{"formula": "ZnAlSbTe", "sg": "R3m", "case": "neutral V_Al", "xc": "r2SCAN+rVV10", "change of the net moment by a vacancy [μB]": 0.00}
{"formula": "warwickite MgGaO(BO3)", "case": "neutral V_B", "xc": "DFT-r2SCAN", "change of the net moment by a vacancy [μB]": 1}
{"formula": "InAsSe", "sg": "Pm", "case": "neutral Se vacancy", "xc": "r2SCAN+rVV10", "change of the net moment by a vacancy [μB]": 0.00}
{"formula": "Li4Cu3Mn3Sn2O16", "sg": "Cm", "case": "neutral V_O", "xc": "r2SCAN+U", "change of the net moment by a vacancy [μB]": 2}
{"formula": "KAuCd3", "sg": "I4mm", "case": "neutral Cd vacancy", "xc": "DFT-r2SCAN", "change of the net moment by a vacancy [μB]": 0.00}
{"formula": "Ag2ZnSnTeS3", "sg": "Cm", "case": "neutral V_Zn", "xc": "r2SCAN+rVV10", "change of the net moment by a vacancy [μB]": 0.00}
{"formula": "MgTa2N4", "sg": "Cmcm", "case": "neutral V_N", "xc": "DFT-r2SCAN", "change of the net moment by a vacancy [μB]": 0.00}
{"formula": "alpha-BeO", "case": "neutral V_O", "xc": "DFT-r2SCAN", "change of the net moment by a vacancy [μB]": 0.00}
{"formula": "Cu3PTe4", "sg": "I-42m", "case": "neutral Cu vacancy", "xc": "r2SCAN+rVV10", "change of the net moment by a vacancy [μB]": 0.00}
{"formula": "AgGa2AsSe2", "sg": "I-4m2", "case": "neutral V_Ga", "xc": "r2SCAN+rVV10", "change of the net moment by a vacancy [μB]": 0.00}
{"formula": "Y2InN", "sg": "Cmcm", "case": "neutral V_N", "xc": "DFT-r2SCAN", "change of the net moment by a vacancy [μB]": 0.44}
{"formula": "AgInTeSe", "sg": "I2_12_12_1", "case": "neutral V_Ag", "xc": "r2SCAN+rVV10", "change of the net moment by a vacancy [μB]": 0.00}
{"formula": "InSe2", "sg": "C2/m", "case": "neutral V_Se", "xc": "r2SCAN+rVV10", "change of the net moment by a vacancy [μB]": 0.00}
{"formula": "AgFeMo2O8", "sg": "P2/c", "case": "neutral O vacancy", "xc": "r2SCAN+rVV10", "change of the net moment by a vacancy [μB]": 1.99}
{"formula": "TbNb2N4", "sg": "Cmcm", "case": "neutral V_N", "xc": "DFT-r2SCAN", "remark": "4f moments left out", "change of the net moment by a vacancy [μB]": 0.00}
{"formula": "Ti6N5", "sg": "C2/m", "case": "neutral V_N", "xc": "DFT-r2SCAN", "change of the net moment by a vacancy [μB]": 0.00}
{"formula": "GaRuO4", "sg": "P2_1/c", "case": "neutral V_O", "xc": "DFT-r2SCAN", "change of the net moment by a vacancy [μB]": 1.24}
{"formula": "LiScB2O5", "sg": "P-1", "case": "neutral V_O", "xc": "DFT-HSE06", "change of the net moment by a vacancy [μB]": 0.00}
{"formula": "AlZr3N2", "sg": "P63/mmc", "case": "neutral N vacancy", "xc": "DFT-r2SCAN", "change of the net moment by a vacancy [μB]": 0.00}
{"formula": "Pt2SnSb2Te", "sg": "P2_1", "case": "neutral V_Sb", "xc": "DFT-r2SCAN", "change of the net moment by a vacancy [μB]": 0.00}
{"formula": "BaZn(CO3)2", "sg": "R3", "case": "neutral V_O", "xc": "DFT-r2SCAN", "change of the net moment by a vacancy [μB]": 0.00}
{"formula": "In2BiP", "sg": "I-42d", "case": "neutral V_In", "xc": "DFT-r2SCAN", "change of the net moment by a vacancy [μB]": 0.00}
{"formula": "Cu2Ga2TeSe3", "sg": "C2", "case": "neutral Se vacancy", "xc": "r2SCAN+rVV10", "change of the net moment by a vacancy [μB]": 0.00}
{"formula": "rhombohedral SnTe", "case": "neutral V_Sn", "xc": "DFT-r2SCAN", "change of the net moment by a vacancy [μB]": 0.00}
{"formula": "K2Li3FeO4", "sg": "P2_1/c", "case": "neutral V_O", "xc": "r2SCAN+U", "change of the net moment by a vacancy [μB]": 0.00}
{"formula": "Fe4Ni5", "sg": "I4/mmm", "case": "neutral V_Fe", "xc": "DFT-r2SCAN", "change of the net moment by a vacancy [μB]": -2.11}
{"formula": "Ti2VO4", "sg": "Fdd2", "case": "neutral Vac_Ti", "xc": "r2SCAN+U", "change of the net moment by a vacancy [μB]": 2}
{"formula": "chalcopyrite CuGaS2", "sg": "I-42d", "case": "neutral S vacancy", "xc": "DFT-r2SCAN", "change of the net moment by a vacancy [μB]": 0.00}
{"formula": "CdGe2I6", "sg": "P-31m", "case": "neutral V_Ge", "xc": "r2SCAN+rVV10", "change of the net moment by a vacancy [μB]": 1.38}
{"formula": "ZnIn2Se4", "sg": "I-4", "case": "neutral In vacancy", "xc": "r2SCAN+rVV10", "change of the net moment by a vacancy [μB]": 1}
{"formula": "AgMg2InSe4", "sg": "Pmn21", "case": "neutral Se vacancy", "xc": "DFT-r2SCAN", "change of the net moment by a vacancy [μB]": 0.00}
{"formula": "wurtzite-derived Zn2PN3", "case": "neutral V_Zn", "xc": "r2SCAN+rVV10", "change of the net moment by a vacancy [μB]": 1.99}